At the DFT-r2SCAN level, the (101) surface of Hf2Ni3As3 in Pnma (no spin) (remark: perhaps lowered by a distortion) shows a surface energy of 1.49 J/m².

According to r2SCAN+rVV10, V3O7(OH) in P21/m has a net magnetic moment of 0.00 μB per atom.

At the DFT-r2SCAN level, tetragonal CuTlAs in P4/nmm shows a bulk modulus of 31 GPa.

According to DFT-r2SCAN, orthorhombic Nd2Co2SiC in Immm (remark: 4f moments left out) has a largest atomic moment of 0.77 μB, a magnetisation of 0.00 T, a size of the spin polarisation at Fermi level of 0.00 % and a lead of parallel spins over the best other order of -22 meV per magnetic atom.